r²SCAN+rVV10 run on low-cristobalite SiO2(101) (single-silanol coverage: 4.9 nm⁻²), band of the rock of CH3 bonded to Al (mixed with the motion of the slab's own bonds; 3 modes per cell) at the reacting site after the step O-SiMe3* + AlMe3 → O-AlMe2* + SiMe4 (earlier: SiMe3(NMe2) binds at O-H and loses NMe2 as HNMe2), 1.6 nm² supercell (remark: not checked against measurements; the product may have lower forms; less sure, as it couples to atoms that were held) finished: IR intensity per cell with the field normal to the surface = 14 km/mol
DFT-PBEsol run on clean silicon (100) surface with p(2×2) dimer buckling, band of the Hf-N stretch of N bonded to two C and Hf (mixed with the rock of CH3 bonded to N; symmetric N-C stretch of CH3 bonded to N; the higher in wavenumber of 2 such; one mode per cell) at the reacting site after the step HfCp(NMe2)3 → Hf(C5H5)(NMe2)2* + NMe2*, 1.2 nm² supercell (remark: not checked against measurements; the product may have lower forms; rough, from few k-points) finished: IR band intensity per simulation cell (sum over both field directions parallel to the surface) = 8.4 km/mol